Calculated properties

- Mn2 Na1 Sb1 Se1 (space group I4mm, No. 107): DFT-r2SCAN ρ 4.30 g/cm3, formation energy ΔEcp relative to the most competing phases 49 meV atom⁻¹, cohesive energy 3.16 eV atom⁻¹
- Br5 Ni1 Rb2 (space group P4/mmm, No. 123): r²SCAN+rVV10 ρ 4.00 g/cm3, formation energy ΔEcp relative to the most competing phases 50 meV atom⁻¹, cohesive energy 2.98 eV atom⁻¹